First-principles data

formula & symmetry & functional & remark & E_form [eV/atom] & measured \\
\hline
PbCu₂SiSe₂Te₂ & C2, monoclinic & vdW-DF3-opt2 & - & -0.15 & - \\
Zr₃Ni & P4/mmm, tetragonal & OFR2 & - & -0.20 & - \\
CuHg₂InTe₄ & Cm, monoclinic & vdW-DF3-opt1 & - & -0.12 & - \\
Ni₂CuSn & I4̄m2, tetragonal & r2SCAN+rVV10 & - & -0.07 & - \\
CdInSbSe & R3m & HSE06 & - & -0.46 & - \\
Ti₂PdIn & P4/mmm, tetragonal & SevenNet-l3i5 (machine-learned potential) & - & -0.33 & - \\
TlGeP & P3m1, trigonal & optPBE-vdW & - & 0.18 & - \\
ScSbSe & P4/nmm, tetragonal & r2SCAN+SOC & - & -1.25 & - \\
TlGaCl₅F & P1, triclinic & PBEsol & - & -1.07 & - \\
ordered Ga₀.₇₅Al₀.₂₅As₀.₂₅Sb₀.₇₅ & Pmm2, orthorhombic & vdW-DF3-opt2 & - & -0.19 & - \\
ordered Zr₀.₅Hf₀.₅N & Pmma, orthorhombic & WC & doubtful: it includes the strain energy of another functional's geometry & -1.87 & - \\
ZnTe & P6₃mc, hexagonal & r2SCAN & - & -0.56 & ZnTe (F-43m): formation enthalpy = -119.3 kJ/mol (298 K) \\